Calculated properties

r2SCAN+rVV10 predicts that InGaSn2S5 in Cmc21 has a quadrupole coupling size (Ga) of 15.3 MHz and a highest NQR line (Ga) of 7.83 MHz.